Calculated properties

Q: What does r2SCAN, of the electrons alone, at long wavelengths give for Rb2GeBr4 (space group I4/mmm)?
A: The birefringence is 0.558 and the refractive index is 2.217.

Q: What does DFT (r2SCAN) give for rhombohedral Pb₂ScSbO₆ (space group R3)?
A: The static dielectric constant is 108.5.

Task: estimate the DFT (r2SCAN) result for monoclinic CsRbBr₆ (space group P2₁/m).
Answer: formation energy -1.08 eV/atom

Q: What does r2SCAN+rVV10 give for tetragonal LiAgBr₂ (space group P4/mmm)?
A: The computed least direct gap is 3.63 eV.